Computed values

Formula; System; Method; Remark; Result
the reaction Si(CH3)(N(CH3)2)* → N(CH3)2* + SiCH3* on Mo(110); -; harmonic transition-state theory on RPBE//rev-vdW-DF2; -; "log10 of the forward rate constant in s⁻¹ (200 °C) 10.7; log10 of the forward rate constant in s⁻¹ (300 °C) 11.1; log10 of the forward rate constant in s⁻¹ (400 °C) 11.4; log10 of the backward rate constant in s⁻¹ (300 °C, per site at unit coverages) 5.2"
a-InGaZnO4 (cooling rate 270 K/ps); "In atom (bonded to 5 O and 1 H; to 6 O without the defect; 2.08 Å from the defect) at an O vacancy holding two H (charge 0; as two H on metals; the missing O was bonded to 2 In and 2 Zn; nearest metals Zn at 1.8 Å, Zn at 2.0 Å, In at 2.2 Å, Ga at 3.4 Å and Ga at 3.5 Å)"; HSE06 on r2SCAN geometries; "such values missed their lab check, which had only other elements; a learned potential made the glass; includes a lasting rearrangement of the glass"; quadrupole coupling C_Q of ¹¹⁵In 245 MHz
an isolated pair of neutral Ga and Pd atoms; lowest electronic state found, spin-unrestricted; scalar-relativistic r2SCAN; -; "expectation value of S² (0.7 Å apart) 0.76; expectation value of S² (0.8 Å apart) 0.76; expectation value of S² (0.9 Å apart) 3.76; expectation value of S² (1 Å apart) 3.76; expectation value of S² (1.1 Å apart) 0.76; expectation value of S² (1.2 Å apart) 0.76"
gas-phase dissociative electron attachment e⁻ + NbCl4(NHMe) → NbCl3(NHMe)⁻ + Cl; -; r2SCAN-D4//ωB97X-D3(BJ); not checked against measurements; thermochemical threshold energy at 0 K 1.69 eV
SiO2(101) (α-cristobalite, 4.9 single silanols/nm²); band of the O-H stretch of weakly hydrogen-bonded OH bonded to Si (one mode per cell) at the reacting site after the step O-H* + GaMe3 → O-GaMe2* + CH4, 1.6 nm² supercell; rev-vdW-DF2; "not checked against measurements; the product may have lower forms"; infrared intensity (per cell, field normal to the surface) 8.9 km/mol
gaseous Rh(C2H4); name: (ethylene)rhodium; CCSD(T)//ωB97X-D3(BJ); not checked against measurements; "vertical ionization energy 7.29 eV; adiabatic ionization energy 7.19 eV; vertical electron affinity 0.51 eV; adiabatic electron affinity 0.55 eV; anion vertical detachment energy 0.54 eV"
aqueous equilibrium [TaO(OH)3(H2O)2] + H3P2O7⁻ + H⁺ ⇌ [Ta(H2P2O7)(OH)3(H2O)] + 2 H2O; ligand, in any protonation state: pyrophosphate; ωB97M-V/SMD//B3LYP-D4 with 12 explicit outer waters; "not checked against measurements, and ωB97M-V/SMD's mean absolute error on binding constants is 1.8 log units; a species often fell apart among outer waters"; "log10 of the equilibrium constant at 25 °C 6.0; standard Gibbs energy of reaction at 25 °C -34.0 kJ/mol"
EI fragmentation BF3(OH2) + e⁻ → [H2O]⁺ + BF3 + 2e⁻ (gas phase); -; ωB97M-V//ωB97X-D3(BJ); not checked against measurements; thermochemical threshold energy at 0 K 12.80 eV
neutral Li atom interacting with a neutral C atom in vacuum; zero of energy at infinitely separated atoms, lowest electronic state obtained; scalar-relativistic MP2; not checked against measurements; "interaction energy (0.25 Å apart) 342.5 eV; interaction energy (0.3 Å apart) 231.2 eV; interaction energy (0.35 Å apart) 160.1 eV; interaction energy (0.4 Å apart) 113.5 eV; interaction energy (0.45 Å apart) 82.40 eV; interaction energy (0.5 Å apart) 61.22 eV"
bixbyite In2O3; Rh(In), S6 site of the In sublattice, no net charge, 1x10^20 defects per cm^3; PBEsol (partly with r2SCAN force constants) + T-matrix and Boltzmann transport; the same calculation in r2SCAN missed its lab check; "mean phonon-defect scattering rate from the force-constant change alone (0.5 THz) 0.012 ns⁻¹; mean phonon-defect scattering rate from the force-constant change alone (1 THz) 0.15 ns⁻¹; mean phonon-defect scattering rate from the force-constant change alone (1.5 THz) 0.67 ns⁻¹; mean phonon-defect scattering rate from the force-constant change alone (2 THz) 2.1 ns⁻¹; mean phonon-defect scattering rate from the force-constant change alone (3 THz) 22 ns⁻¹; mean phonon-defect scattering rate from the force-constant change alone (4 THz) 33 ns⁻¹"
gas-phase reaction In(OMe)3 + H2S → In(OMe)2(SH) + MeOH; -; transition-state theory on ωB97M(2)//PBE0-D3(BJ); "not checked against measurements; the reactants first form a complex; the barrier from the reactants' complex may be much higher; at the collision or kT/h limit"; log10 of the rate per molecule in s⁻¹ under 100 Pa of the co-reactant (200 °C) 6.8
defect complex V_O + 2 H near the heterointerface of an amorphous HfO2 film on amorphous InGaZn4O7; at a depth of 1.0 Å in amorphous HfO2 from interface 1; hybrid DFT (HSE06); "one site in one model; the defect moves or rebonds away from this site; a lower structure may be missing; the passivant doesn't stay bonded at the defect; its depth differs with its charge; not checked against measurements"; passivation reaction energy (negative if exothermic) exchanging atoms with H2 molecules (Fermi level at mid-gap of amorphous InGaZn4O7) -3.69 eV
aqueous cleavage of the Si-Si bond of SiH3-SiH3 (a cluster model of silicon) by water; +3 explicit H2O, pure H2O, direct, no adduct; ωB97M-V/SMD//B3LYP-D4; this method missed its lab check; "Gibbs energy of the reactant complex relative to the separated reactants (25 °C) 18.4 kJ/mol; Gibbs energy of the first transition state relative to the separated reactants (Si-O forms, Si-Si breaks and 2 H transfers, 25 °C) 132.0 kJ/mol; Gibbs energy of the intermediate relative to the separated reactants (with the bond broken and a new group on the center, 25 °C) 108.0 kJ/mol; Gibbs energy of the product complex relative to the separated reactants (25 °C) -57.1 kJ/mol"
gas-phase ion-pair formation e⁻ + Hguan → CH3CHNC(N(CH3)2)NHCH(CH3)2⁺ + CH3⁻ + e⁻; parent molecule: N,N'-diisopropyl-N'',N''-dimethylguanidine; r2SCAN-D4//ωB97X-D3(BJ); not checked against measurements; thermochemical threshold energy at 0 K 7.72 eV
amorphous In-Ga-Zn-O (In:Ga:Zn = 1:2:1); O atom (bonded to 2 In and 2 Ga at 1.93 to 2.33 Å), no defects, quench #3; LAK on r2SCAN geometries; "such values missed their lab check; a learned potential made the glass; the sign means little, as η is near 1"; quadrupole coupling C_Q of ¹⁷O -1.92 MHz
first transition state in the aqueous cleavage of the Si-C bond of Si(OSiH3)(OH)2-CH3 (a cluster model of a low-k organosilicate) by water; "3 further explicit waters, in pure water, associative path; at this point: Si-O forms and 2 H transfers"; ωB97M-V/SMD//B3LYP-D4; -; "Si-C Wiberg bond order (bond to the leaving group) 0.77; intrinsic atomic orbital charge on the central Si 1.76 e; intrinsic atomic orbital charge on the leaving C -0.91 e; Si-O Wiberg bond order (forming bond) 0.49"